At the HSE06-D3(BJ)//r2SCAN+rVV10 level, the etch step (*O)3SiF + H2O(g) → (*O)2SiF(OH) + *OH (H2O breaking the Si-O back bond) on α-cristobalite SiO2(101) with 4.9 single Si-OH groups per nm² (1.63 nm² cell) (remark: not checked against measurements) shows a ΔE_ads before reaction (negative if bound) of -0.66 eV, a ΔE from the separated reactants to the product of 0.54 eV and a product energy relative to the isolated reactants, at the most favourable site found of -0.07 eV.
According to r2SCAN-D4//ωB97X-D3(BJ), the gas-phase dissociation Se(NH2)(OiPr) → Se(OiPr) + NH2 (remark: not checked against measurements) has an energy required to break the bond at T = 0 K of 2.41 eV.
According to r2SCAN with HSE06 band edges, In on Te's site in α-TeO2 [P41212] (with the pure elements as reservoirs) (remark: not checked against measurements) has a formation energy (EF = Eg/2) of -1.05 eV and a favoured charge state with the Fermi energy at the middle of the band gap of -1 e.
At the rev-vdW-DF2 level, the net deposition reaction Ni(PF3)4 (g) + 2 SiH3CH3 (g) -> NiSi2 (s) + 4 PF3 (g) + 2 H2 (g) + 2 CH4 (g) (remark: this method missed its lab check, putting depositions too far uphill) shows a reaction energy from total electronic energies of -0.02 eV, a reaction free energy ΔG(T = 200 °C, pi = 1 bar for each gas) of -3.37 eV, a reaction free energy ΔG(T = 300 °C, pi = 1 bar for each gas) of -4.02 eV and a reaction free energy ΔG(T = 400 °C, pi = 1 bar for each gas) of -4.66 eV.
At the unimolecular rate theory on ωB97M-V//PBE0-D3(BJ) level, gaseous Rh(C2H4)2(acac) (10 Pa in 100 Pa of N2, acac: acetylacetonate) (remark: this method missed its lab check on main-group rates) shows a log₁₀ k_uni,tot (s⁻¹), upper bound for one-step decomposition at T = 100 °C of -3.4, a log₁₀ k_uni,tot (s⁻¹), upper bound for one-step decomposition at T = 200 °C of 1.4, a log₁₀ k_uni,tot (s⁻¹), upper bound for one-step decomposition at T = 300 °C of 4.4, a log₁₀ k_uni,tot (s⁻¹), upper bound for one-step decomposition at T = 400 °C of 6.1 and a lower bound on decomposition temperature T_dec, defined by a total one-step unimolecular rate of 0.01 s⁻¹ of 125 °C.
According to RPBE, Ir (iridium) [No. 225] (in shear on (110) along [001], other stresses relaxed) (remark: the same calculation in r2SCAN missed its lab check; in r2SCAN an instability sets in before the peak) has an ideal shear strength τ_max (first peak of true stress vs. strain) of 35.8 GPa.
At the transition-state theory on optB88-vdW//r2SCAN+rVV10 (no better than guessing on published processes) level, the initial uptake of tricarbonyl(trimethylenemethane)ruthenium after the inhibitor benzaldehyde (100 Pa; a full layer wherever it stays) on bare Ru(0001) surface versus a methylated amorphous SiO2 surface used to model SiOCH, with 2.8 Si-CH3 and 1.4 OH per nm² (precursor at 10 Pa) (remark: r2SCAN+rVV10 missed its lab check on sticking probabilities; first steps on ideal surfaces, not a film's selectivity; one patch of a glass that a learned potential made; the slab may have a lower form; this approach missed its lab check on selectivity; uptake on Ru(0001) may be too high; uptake on SiOCH is rough) shows a log10 of the Ru(0001)/SiOCH uptake rate ratio at 150 °C of -7.2.
At the optB88-vdW//rev-vdW-DF2 level, the bond-breaking step that turns adsorbed H2O into adsorbed OH plus hydrogen adatom on Al/Rh-terminated RhAl(110) (remark: not checked against measurements) shows a reaction energy for separately adsorbed reactants and products of -0.64 eV.
According to harmonic transition-state theory on rev-vdW-DF2, the reaction SiH3CH2CHCH2* → SiH2CH2CHCH2* + H* on Si-terminated IrSi(011) (axes b < a < c) (remark: this method missed its lab check on barriers; it probably has a faster way to split) has a log10(k_rev/s⁻¹) at 300 °C, per site at unit coverages of -3.1 and a log10 of the reaction probability per incident gas molecule at 300 °C of 0.0.
At the r2SCAN meta-GGA level, a Zn atom (bonded to 4 O; 3.13 Å from the defect) at an O vacancy (charge +2; the missing O was bonded to 1 In, 1 Ga and 2 Zn; nearest metals Zn at 1.7 Å, In at 2.3 Å, Ga at 2.5 Å, Zn at 3.1 Å and Zn at 3.3 Å) in amorphous In-Ga-Zn oxide (In:Ga:Zn = 1:1:2) (remark: not checked against measurements; a learned potential made the glass; includes a lasting rearrangement of the glass; without the cell's charged background, about 0.2 eV higher per unit of positive charge; with the core hole its sign may differ) shows an initial-state contribution to the Zn 1s binding energy shift from the average over Zn atoms in the defect-free film of 0.45 eV and a change in the atom's initial-state Zn 1s binding energy on introducing the defect of 0.26 eV.
At the rev-vdW-DF2 level, Ti(CH3CH(CH2)CH3)F3(ads) on Al3Ti(110) (Al termination) shows a minimum Ti-Ti bond length between adsorbate and surface of 2.64 Å, a d_min(Ti–Al), adsorbate Ti to surface Al of 2.76 Å, a d_min(C–Al), adsorbate C to surface Al of 2.19 Å, a d_min(F–Al), adsorbate F to surface Al of 1.86 Å, an internal Ti-C bond length of the adsorbate of 2.34 Å and an internal Ti-H bond length of the adsorbate of 2.10 Å.
According to CCSD(T)//PBE0-D3(BJ), the gas-phase reaction InCl2(OH) → InCl2 + OH (remark: not checked against measurements) has a bond dissociation enthalpy at 298 K of 344.1 kJ/mol.
At the PBEsol on HSE06 geometries level, germanium incorporated on the silicon sublattice adjacent to carbon incorporated on the nitrogen sublattice in β-trisilicon tetranitride [No. 176] (charge 0, spin 1/2, on the N site with 3 Si at a mean 1.73 Å, about Cs symmetry, nucleus: Si with 3 N at 1.73 Å and 1 C at 1.80 Å, 1.8 Å from the atom with the most spin, mean of 2 alike) (remark: the isotropic part lacks core polarization) shows a ²⁹Si Fermi contact term of 29.7 MHz and an anisotropic ²⁹Si hyperfine constant b (A∥ = a + 2b) of -1.25 MHz.
At the r2SCAN-D4//ωB97X-D3(BJ) level, the post-reaction complex of the ligand exchange TaI5 + Zn(C2H5)2 → Ta(C2H5)I4 + Zn(C2H5)I in the gas phase (singlet) (remark: not checked against measurements) shows a H(298 K) − ΣH(free reactants, 298 K) of -105.2 kJ/mol.
At the transition-state theory on r2SCAN+rVV10 level, the reaction OH* + Hacac → acac* + H2O (Hacac = acetylacetone (enol)) on a-Al2O3 slab with 7.2 surface OH per nm² (1.11 nm² cell, gas at 10 Pa) (remark: this method missed its lab check on sticking probabilities; one patch of a glass that a learned potential made; the slab has a lower form) shows an Arrhenius activation energy Ea with the adsorbed state as initial state, T = 250 °C of 0.60 eV, a log10 of the frequency factor for reaction of the adsorbed molecule in s⁻¹ at 250 °C of 13.1, a decadic logarithm of the rate coefficient in s⁻¹ for reaction out of the adsorbed state at 250 °C of 7.3 and a log10 of the fraction of impinging molecules that react at 250 °C of -0.3.
According to r2SCAN ΔSCF on r2SCAN+rVV10 geometries, an N atom (in C3H8N; bonded to 2 C, and to Ti of the surface) of the adsorbed product of the step Hf(NEtMe)4 → Hf(NEtMe)3* + NEtMe* on bare TiN(100) (coverage 0.86 per nm²) (remark: its lab check passed, but had no case like this; the product may have lower forms) has a N 1s BE shift from the substrate line (initial-state part only) of -0.25 eV.
At the RPBE on r2SCAN+rVV10 geometries level, Zr single atom + V_S(top) in free-standing 1T-SnS2 monolayer (remark: not checked against measurements; may not be converged; the highest hop lies on one face, not in the crossing; a lower state that displaces an atom of the sheet isn't counted) shows a through-plane migration barrier across the sheet from the deepest site of 3.04 eV.
According to one-shot HSE06 on r2SCAN+rVV10 orbitals and geometries, a slab model of the monoclinic HfO2 (101) surface (P21/c, free-standing, 7 cation layers) (bare) (remark: not checked against measurements; the k-mesh can miss a band edge) has a χ (bulk CBM, two-surface average) of 1.33 eV.
At the r2SCAN + Boltzmann transport with a constant relaxation time level, La11Ni4In9 [Cmmm] (r2SCAN structure, axes c < a < b) (remark: this method missed its lab check on Hall coefficients for a constant mean free path; the mean Hall coefficient's sign depends on the scattering that is assumed; may not be converged; so anisotropic that a polycrystal's value can lie far from the mean) shows an ordinary Hall coefficient for B ∥ a and ωcτ ≪ 1 at 295 K (RH < 0 for electrons) of -6.99 ×10⁻¹⁰ m³/C, an initial slope dρ_H/dB of the ordinary Hall resistivity for B ∥ b at 295 K (negative if electron-like) of -6.99 ×10⁻¹⁰ m³/C, a low-field ordinary Hall coefficient RH at 295 K for B ∥ c of -23.1 ×10⁻¹⁰ m³/C and a direction-averaged ordinary low-field Hall coefficient RH at 295 K (negative for electrons) of -12.4 ×10⁻¹⁰ m³/C.
According to PBE0-D3(BJ)//ωB97X-D3(BJ), the electron-induced heterolytic cleavage MgF(OH) → Mg(OH)⁺ + F⁻ in the gas phase (remark: not checked against measurements) has a reaction threshold energy from thermochemistry at 0 K of 10.11 eV.
At the G₀W₀@r2SCAN + r2SCAN relaxation energies level, interstitial Co in cubic SrTiO3 [Pm-3m] (remark: a lower state may be missing; less sure for a partly filled d or f shell; the host's gap is unsure; a doubtful quasiparticle; not converged with the cell's size; not checked against measurements) shows a double donor level (+1/+2) above Ev of 2.73 eV.
According to r2SCAN meta-GGA, an In atom (bonded to 5 O at 2.09 to 2.15 Å) in low-density non-crystalline InGaZnO4 (mass density 5.24 g/cm³) (defect-free, quenched sample 7) (remark: such values missed their lab check, which had only other elements; a learned potential made the glass) has a ¹¹⁵In nuclear quadrupole coupling constant (C_Q) of -162 MHz and a quadrupolar asymmetry parameter ηQ of 0.54.
At the TASK on r2SCAN+rVV10 geometries level, polar Hf0.5Zr0.5O2 with Pca2_1 symmetry in bulk form (ordered alloy, at -1% biaxial strain in its (111) plane) (remark: not checked against measurements) shows a computed Eg of 5.35 eV.
According to DFT (PBEsol), SnHf [No. 198] (r2SCAN structure) (remark: the lattice has imaginary phonons at 295 K in one or more functionals) has a vF (Fermi-surface average) of 3.22 ×10⁵ m/s.
At the r2SCAN + T-matrix and Boltzmann transport level, silicon incorporated on the aluminum sublattice in cubic aluminum monophosphide (charge +1, no free-carrier scattering, 1e20 defects/cm³) (remark: this method missed its lab check on dopants that give free carriers) shows a mean phonon-defect scattering rate at 1 THz (mass perturbation only) of 5.6e-05 ns⁻¹, a mean phonon-defect scattering rate at 1.5 THz (mass perturbation only) of 0.00032 ns⁻¹, a mean phonon-defect scattering rate at 2 THz (mass perturbation only) of 0.0012 ns⁻¹, a mean phonon-defect scattering rate at 3 THz (mass perturbation only) of 0.010 ns⁻¹, a mean phonon-defect scattering rate at 4 THz (mass perturbation only) of 0.061 ns⁻¹ and a mean phonon-defect scattering rate at 6 THz (mass perturbation only) of 0.10 ns⁻¹.
At the HSE06 + transition-state theory with r2SCAN prefactors level, interstitial H in amorphous In-Ga oxide (In:Ga = 2:1) (mean over samples) (remark: a learned potential made the glass; the activation energy is too high, to judge by measurements) shows a lg(D / cm² s⁻¹) at 100 °C, Fermi level at EC, with trapping at charge -1 of -18.9, a lg(D / cm² s⁻¹) at 200 °C, Fermi level at EC, with trapping at charge -1 of -15.2, a lg(D / cm² s⁻¹) at 300 °C, Fermi level at EC, with trapping at charge -1 of -12.8 and a lg(D / cm² s⁻¹) at 400 °C, Fermi level at EC, with trapping at charge -1 of -11.1.
According to PBEsol ΔSCF on HSE06 geometries, a Hf atom (bonded to 6 O at 2.02 to 2.32 Å and 1 Hf at 3.73 Å; 2.1 Å from the defect's centre; 1.4 Å into the monoclinic HfO2 from the interface) at an O vacancy (charge 0; 1.8 Å into the monoclinic HfO2 from the interface) in a stack of HfO2 (monoclinic, (001) orientation) on SiO2 (amorphous) (remark: atoms' shifts narrowly missed their lab check; one small model of the interface; the frozen core made Hf's shifts 21% too large in test molecules) has a Hf 4f chemical shift relative to the same atom in the absence of the defect of -0.49 eV, an initial-state contribution to the Hf 4f core-level shift relative to the same atom without the defect of -0.01 eV and a screening part of the defect-induced Hf 4f core-level shift (same atom, with vs. without the defect) of -0.48 eV.
According to r2SCAN meta-GGA, a regular near-interface Si-Si bond in SiO2/Si(001) after H addition (model 3) (1.6 Å into the Si from interface 1) (remark: one site in one model; the passivant doesn't stay bonded at the defect; the defect moves or rebonds away from this site; not checked against measurements) has a passivation reaction energy referenced to molecular H2 (EF at Si mid-gap, negative = exothermic) of 0.45 eV.
At the r2SCAN + Landauer transport level, the hcp Ti(0001) / C11b MoSi2(110) junction (listed from the bottom up, matched at 7:3 surface cells, strained by up to 0.5%, each crystal's close-packed rows turned from the last one's by 19°) (remark: this method missed its lab check on sharp joins of pure metals; an idealized interface; may not be converged; sensitive to the cell, as the crystal has few channels) shows a Sharvin-corrected specific resistance of 10.2 fΩ m², an average electron reflection coefficient, incident from the bottom Ti of 90.3 %, a mean interface reflection probability for electrons from the upper MoSi2 of 42.4 % and a Landauer G/A of 0.06493 ×10¹⁵ S/m².
At the harmonic transition-state theory on rev-vdW-DF2 level, CH3C(C)CH2* → CH2C(C)CH2* + H* on the Al-terminated Al3Ta(110) surface (remark: this method missed its lab check on barriers) shows a log10 of the rate constant of the forward reaction in s⁻¹ at 200 °C of 0.6, a log10 of the rate constant of the forward reaction in s⁻¹ at 300 °C of 2.8, a log10 of the rate constant of the forward reaction in s⁻¹ at 400 °C of 4.4 and a log10(k_rev/s⁻¹) at 300 °C, per site at unit coverages of 6.1.
At the r2SCAN+rVV10 level, the Ruddlesden-Popper form of Ba2TiO4 ((001) film at 0% biaxial strain, space group Fmm2, the ideal Ruddlesden-Popper cell's axes a ≤ b) (remark: this method missed its lab check; functionals disagree on whether it's polar; the cell is polar, so this may be a frozen ferroelectric's response; r2SCAN+rVV10 missed a lab check of how strain shifts anatase's soft mode) shows a frequency of the soft mode polarized along a of 111 1/cm, a soft-mode frequency ωs in the b direction of 111 1/cm, a wavenumber of the soft transverse optical phonon polarised along c of 189 1/cm, a fractional soft-mode contribution to ε_ion along a of 0.62, a fraction of the b-axis ionic permittivity due to the soft mode of 0.62 and a soft-mode dielectric strength normalised to the sum over all polar phonons (E ∥ c) of 0.49.
At the r2SCAN meta-GGA level, a Zn atom (neighbours O at 1.94, 1.97 and 2.00 Å; H at 1.63 Å; nearest metal Zn at 2.83 Å; 1.63 Å from the defect) at interstitial H (charge -1; as H on metal; nearest metals Zn at 1.6 Å, In at 2.1 Å, Zn at 2.6 Å, Zn at 2.7 Å and Zn at 3.1 Å) in amorphous 3:1:2 indium-gallium-zinc oxide (remark: such values missed their lab check; a learned potential made the glass; usually not the lowest form at this charge) shows a ⁶⁷Zn quadrupole coupling constant (C_Q) of -12.8 MHz and a quadrupolar asymmetry parameter ηQ of 0.52.